InI2Br [P-1] by r2SCAN+rVV10 shifted to the HSE06 gap → refractive index at 589 nm for light polarized at 25° to a 2.33, n (λ = 589 nm, E at 21° to c) 2.34, refractive index at 589 nm for light polarized at 58° to b 2.40
Ni3Al [P63/mmc] by r2SCAN → real part of the dielectric constant at a wavelength of 633 nm -12, dielectric loss factor ε″ at 633 nm wavelength 22
SrHfSi2O7 [P21/c] by HSE06 → calculated band-gap energy 6.8 eV
C10H16Cl2Si2 [P21/c] by r2SCAN+rVV10 → C–H nearest-neighbor distance 1.09 Å, shortest C–C bond length 1.39 Å, Si–C nearest-neighbor distance 1.85 Å, Si–Cl nearest-neighbor distance 2.10 Å